crystal	space group	case	theory	energy relative to the Ia-3 structure [meV/atom]
hexagonal lanthanum sesquioxide (La$_2$O$_3$)	P6/mmm, no. 191	initially P$\bar{6}$2m	MACE-MPA-0 (machine-learned potential)	265.2